α-Hf, neutral N in an interstitial position (N<sub>i</sub>), periodic cell with 36 atoms | PBEsol | largest atomic shift in the host crystal: 0.024 Å
trigonal Se (P3<sub>2</sub>21), neutral Se interstitial (Se<sub>i</sub>), periodic cell with 27 atoms | PBE+D3(BJ) | largest atomic shift in the host crystal: 0.995 Å
GeBi2Sb2Te7 (P-3m1), neutral Te interstitial, 36-atom cell | rev-vdW-DF2 | largest atomic shift in the host crystal: 1.124 Å
AlInO<sub>3</sub> (R3c), neutral O interstitial (O<sub>i</sub>), periodic cell with 40 atoms | PBE | largest atomic shift in the host crystal: 0.500 Å
rock-salt MnO (Fm-3m), neutral O interstitial, 32-atom cell | PBEsol (remark: not the ground state) | largest atomic shift in the host crystal: 0.526 Å
HfN<sub>2</sub>Ti<sub>2</sub>Zr (Cmmm), neutral Ti interstitial (Ti<sub>i</sub>), periodic cell with 24 atoms | r²SCAN | largest atomic shift in the host crystal: 0.545 Å
Bi<sub>3</sub>Se<sub>4</sub> (R-3m), neutral N in an interstitial position (N<sub>i</sub>), periodic cell with 28 atoms | r2SCAN+D3(BJ) | largest atomic shift in the host crystal: 0.679 Å
In<sub>3</sub>La (Pm-3m), neutral H in an interstitial position (H<sub>i</sub>), periodic cell with 32 atoms | PBE | largest atomic shift in the host crystal: 0.185 Å
C<sub>5</sub>Si<sub>3</sub> (P-43m), neutral C vacancy (VC) (next to 1 C), periodic cell with 32 atoms | PBEsol | largest atomic shift in the host crystal: 0.437 Å
AsNb<sub>4</sub>P<sub>5</sub>Ta<sub>2</sub> (Cm), neutral As interstitial (As<sub>i</sub>), periodic cell with 36 atoms | r²SCAN | largest atomic shift in the host crystal: 1.874 Å
FeO<sub>3</sub>Sc (R32), neutral O vacancy (VO) (next to 2 Fe), periodic cell with 40 atoms | PBEsol | largest atomic shift in the host crystal: 0.153 Å
PtSn4 (C2/c), neutral Sn vacancy, 30-atom cell | r²SCAN | largest atomic shift in the host crystal: 0.238 Å